First-principles data

[r2SCAN] rhombohedral GaF₃ in No. 167: density = 4.57 g/cm³, energy above competing phases = -1028 meV/atom, cohesive energy = 4.27 eV/atom; vs measured: density = 4.47 g/cm³ (298 K), cohesive energy = 4.35 eV per atom (heats of formation)